Simulation summary

triclinic barium tetrapolyphosphate (Ba3P4O13) (P1) was studied in r2SCAN + spin-orbit coupling, where its magnitude of the valence-band spin splitting equals 3 meV and its energy separation of the spin-split conduction bands equals 0.00 meV.
Within DFT-r2SCAN, orthorhombic Al5Au3Sr2 (Ibam) is found to have a bulk elastic modulus of 76 GPa.